First-principles data

ZnAl2O4 spinel [No. 227]
functional: PBE
remark: doubtful
reciprocal of the direction-averaged inverse hole effective mass: 0.882 mₑ

PbSiP2 [No. 160]
functional: PBE
remark: doubtful: the gap is so narrow that the bands may be inverted
reciprocal of the direction-averaged inverse hole effective mass: 0.485 mₑ

Mg2PBr [No. 160]
functional: PBEsol
remark: doubtful
reciprocal of the direction-averaged inverse hole effective mass: 0.343 mₑ

BaAl2HfO6 [R32]
functional: r2SCAN
reciprocal of the direction-averaged inverse hole effective mass: 1.080 mₑ